Simulation summary

Crystal  System  Method  Remark  Result
S substituting for Al at the Σ5 (310)[001] symmetric tilt grain boundary in CsCl-type NiAl  1.29 solute atoms per nm²  LAK + Landauer transport  the same calculation in r2SCAN missed its lab check on pure metals' clean boundaries; may not be converged  increase in resistance-area product over the clean boundary 0.263 fΩ m²; area-specific resistance 0.857 fΩ m²; mean electron reflection probability 46.1 %; area-normalized Landauer conductance 0.5377 ×10¹⁵ S/m²
bare TiN(100)  reaction RuCp2 → C10H9Ru* + H* (by C-H scission, on the surface's metal atoms; RuCp2 = bis(cyclopentadienyl)ruthenium) at a full inhibitor layer of bis(dimethylamino)dimethylsilane (bound by SiMe2(NMe2)2 → SiC4H12N* + C2H6N*; 1.1 per nm²), 1.78 nm² cell  rev-vdW-DF2//r²SCAN+rVV10  not checked against measurements  transition-state energy relative to the separated reactants 1.42 eV; ΔE‡ shift of the TS level by the inhibitor (inhibited − uninhibited, best site on each) 0.59 eV; reaction energy from the separated reactants to the adsorbed products 0.56 eV